{"formula": "ordered GeS0.5Te0.5", "sg": "R3m, no. 160", "case": "(11-20) slab, film thickness 4.0 Å", "xc": "optB86b-vdW", "electron affinity [eV]": 4.09}
{"formula": "ordered In0.25Al0.75P", "sg": "P-4m2, no. 115", "case": "tin-for-indium substitution, 1 of 4 replaced", "xc": "DFT-r2SCAN", "lattice constant a [Å]": 3.943, "lattice constant c [Å]": 11.17, "mean distance from the doped site to its 4 nearest neighbours [Å]": 2.566, "change in volume per atom [%]": 0.175}
{"formula": "La4SeS3O4", "sg": "Cm", "xc": "DFT-PBEsol", "remark": "doubtful", "hole mass (harmonic mean over directions) [m_e]": 0.810}
{"formula": "Mg2Al2Se3Te2", "sg": "P-3m1, no. 164", "case": "neutral selenium vacancy (6-fold site), supercell of 36 atoms", "xc": "PBE0", "theoretical widest gap near the Fermi level [eV]": 1.432, "theoretical gap between filled and empty levels [eV]": 0.839}
{"formula": "Sr3Al2As4", "sg": "C2/c, no. 15", "xc": "DFT-HSE06", "volume [Å³/atom]": 27.0}
{"formula": "SrCoO2Br", "sg": "Cmcm, no. 63", "xc": "DFT-r2SCAN", "lattice constant a [Å]": 5.584, "lattice constant b [Å]": 12.96, "lattice constant c [Å]": 5.343}
{"formula": "TaW4Ge2Si8", "sg": "I4/mmm, no. 139", "case": "arsenic-for-germanium substitution, with 12.5% arsenic", "xc": "DFT-r2SCAN", "density of states within about 0.4 eV of the Fermi level [states/eV per atom]": 0.173}
{"formula": "Hf3RhS6", "sg": "R-3, no. 148", "case": "(11-20) slab, film thickness 6.1 Å", "xc": "r2SCAN+SOC", "remark": "doubtful: it includes the strain energy of another functional's geometry", "surface energy [J/m2]": 0.71}
{"formula": "Sc5Si2As", "sg": "Fmmm", "case": "neutral Sc vacancy (14-fold site), 32-atom cell", "xc": "DFT-r2SCAN", "mean outward shift of the defect site's first shell of neighbours [Å]": -0.035, "largest shift of a host atom [Å]": 0.147}
{"formula": "Cs2CaI4", "sg": "I4/mmm", "case": "(100) surface, 12.1 Å film", "xc": "HISS", "theoretical band gap [eV]": 5.00}
{"formula": "hexagonal graphite (C)", "case": "substitutional aluminum (site 1 of 2), 1 of 48 replaced", "xc": "r2SCAN+rVV10", "remark": "doubtful: the moment doesn't fit the electron count, so bands are partly filled on this k-mesh", "theoretical gap between filled and empty levels [eV]": 0.000}
{"formula": "In6Ga2P2As5Te", "sg": "P3m1, no. 156", "case": "two solute atoms far from each other", "xc": "DFT-r2SCAN", "lattice constant a [Å]": 8.583, "lattice constant c [Å]": 13.82, "shortest distance between the two Te atoms [Å]": 5.849}
{"formula": "stannite Cu2ZnGeSe4", "sg": "I-42m, no. 121", "case": "indium-for-zinc substitution, 1 of 4 replaced", "xc": "DFT-PBEsol", "substitution energy [eV]": 0.64}
{"formula": "HfMnO4", "sg": "P2/c, no. 13", "case": "neutral manganese vacancy, supercell of 24 atoms", "xc": "DD-r2SCANH", "remark": "not the ground state; doubtful", "theoretical widest gap near the Fermi level [eV]": 0.923, "theoretical gap between filled and empty levels [eV]": 0.587, "net spin moment of the cell [μB]": 5, "largest spin moment on one atom [μB]": 2.642}
{"formula": "AuSnBi", "sg": "F-43m", "case": "(110) surface, 12.1 Å film", "xc": "vdW-DF3-opt2", "remark": "doubtful", "density of states within about 0.2 eV of the Fermi level [states/eV per atom]": 0.438}
{"formula": "ZrTe2", "sg": "P6_3mc, no. 186", "xc": "DFT-r2SCAN", "density of states within about 0.4 eV of the Fermi level [states/eV per atom]": 0.237}